Calculated properties

Calculations on an H atom (neighbours Zn at 1.85 Å (which has 4 O); nearest O at 2.37 and 2.59 Å) with the most spin in its sphere at interstitial H (charge 0; as H on metal; nearest metals Zn at 1.9 Å, In at 2.7 Å, Ga at 2.9 Å, Ga at 3.2 Å and In at 3.2 Å) in amorphous InGaZnO4 (a-InGaZnO4) with LAK on r²SCAN geometries (remark: a learned potential made the glass; the structure isn't a minimum in HSE06; this form is never the stable one in HSE06) yield a s-projected atomic spin population (PAW sphere) of 0.288 electrons.